{"formula": "4H-SiC", "sg": "P63mc", "case": "Al on Si's site next to B on Si's site, 4H polytype, charge -1, spin 1/2, on the hexagonal site of Si and the quasi-cubic site of Si, about Cs symmetry, nucleus: Al with 4 C at 1.97 to 2.02 Å, part of the defect, 3.13 Å from the atom with the most spin", "xc": "DFT-HSE06", "remark": "the isotropic part lacks core polarization", "principal ²⁷Al hyperfine value (smallest in size) [MHz]": 0.43, "principal ²⁷Al hyperfine value (middle in size) [MHz]": 1.82, "principal ²⁷Al hyperfine value (largest in size) [MHz]": 6.34}
{"formula": "alpha-aluminium oxide", "sg": "R-3c", "case": "interstitial Ir (Ir_{i}), charge 0, spin 1/2, about C1 symmetry, nucleus: Al with 5 O at 1.80 to 2.02 Å, 2.4 Å from the atom with the most spin", "xc": "DFT-HSE06", "remark": "this charge is never the stable one; the isotropic part lacks core polarization", "principal ²⁷Al hyperfine value (smallest in size) [MHz]": -20.3, "principal ²⁷Al hyperfine value (middle in size) [MHz]": -21.2, "principal ²⁷Al hyperfine value (largest in size) [MHz]": -22.3}
{"formula": "aluminium nitride (AlN)", "case": "Hf-Mg pair (Hf_{Al}–Mg_{Al}), charge +1, spin 1/2, about Cs symmetry, nucleus: Al with 4 N at 1.87 to 1.91 Å, 1.91 Å from the atom with the most spin, mean of 2 alike", "xc": "DFT-HSE06", "remark": "the isotropic part lacks core polarization", "principal ²⁷Al hyperfine value (smallest in size) [MHz]": -24.1, "principal ²⁷Al hyperfine value (middle in size) [MHz]": -26.8, "principal ²⁷Al hyperfine value (largest in size) [MHz]": -27.7}
{"formula": "sinoite (disilicon dinitride oxide)", "case": "Al-B pair (Al_{Si}–B_{Si}), charge 0, spin 1, about C1 symmetry, nucleus: Al with 1 O at 1.70 Å and 3 N at 1.81 to 1.93 Å, part of the defect, 1.93 Å from the atom with the most spin", "xc": "DFT-HSE06", "remark": "the isotropic part lacks core polarization", "principal ²⁷Al hyperfine value (smallest in size) [MHz]": -11.7, "principal ²⁷Al hyperfine value (middle in size) [MHz]": -12.6, "principal ²⁷Al hyperfine value (largest in size) [MHz]": -13.0}
{"formula": "cubic Y2O3", "sg": "Ia-3", "case": "Al on Y's site, charge -1, spin 1/2, on the Y site with 6 O at a mean 2.28 Å, about C1 symmetry, nucleus: Al with 4 O at 1.85 to 1.89 Å, part of the defect, 3.64 Å from the atom with the most spin", "xc": "DFT-HSE06", "remark": "the isotropic part lacks core polarization", "principal ²⁷Al hyperfine value (smallest in size) [MHz]": 18.4, "principal ²⁷Al hyperfine value (middle in size) [MHz]": 18.6, "principal ²⁷Al hyperfine value (largest in size) [MHz]": 20.1}
{"formula": "elemental silicon (Si)", "case": "Al-Au pair (Al_{Si}–Au_{Si}), charge 0, spin 1, about C3v symmetry, nucleus: Al with 3 Si at 2.43 Å and 1 Au at 2.56 Å, part of the defect, 2.56 Å from the atom with the most spin", "xc": "DFT-HSE06", "remark": "the ground state is unsure; the isotropic part lacks core polarization", "principal ²⁷Al hyperfine value (smallest in size) [MHz]": -10.9, "principal ²⁷Al hyperfine value (middle in size) [MHz]": -10.9, "principal ²⁷Al hyperfine value (largest in size) [MHz]": -12.1}